DFT results

r²SCAN predicts that a neutral Y-on-Co antisite (site 5 of 5) in YZr2Co9 (space group R3m) (36-atom cell, from the pure elements) (remark: doubtful) has a defect formation enthalpy ΔHf of 2.52 eV.
GGA-PBEsol predicts that a neutral Cl vacancy (4-fold site) in Tl3CoCl5 (space group I4/mcm) (36-atom cell, from the pure elements) (remark: doubtful: it relaxed to a cell whose proportions differ from the given one's by over 8%) has a defect formation enthalpy ΔHf of 1.88 eV.
LDA predicts that a neutral N vacancy defect in Ca₄Pd₂N (space group I4/mmm, #139) (35-atom cell, from the pure elements) (remark: doubtful: it includes the strain energy of another functional's geometry) has a defect formation enthalpy ΔHf of 2.39 eV.
HSE gives neutral B at an interstitial site in Be₁₇Ta₂ (space group R3̄m, #166) (38-atom cell, Be-rich) (remark: doubtful: it includes the strain energy of another functional's geometry) a defect formation enthalpy ΔHf of 1.80 eV.